DFT results

Q: What does r2SCAN meta-GGA give for ordered Mg0.5Cd0.5S (space group I-42d)?
A: The highest polar longitudinal frequency is 395 cm-1.

Task: estimate the r²SCAN+U and HSE06 result for Cr1 O6 P2 (space group C2/c).
Answer: highest polar longitudinal frequency 1340 cm-1

Q: What does r2SCAN meta-GGA give for metanatrolite (Na2Al2Si3O10) (space group C2)?
A: The highest polar longitudinal frequency is 1134 cm-1.

Task: estimate the r²SCAN and r²SCAN+rVV10 result for CsTmZnTe3 (space group Cmcm).
Answer: highest polar longitudinal frequency 200 cm-1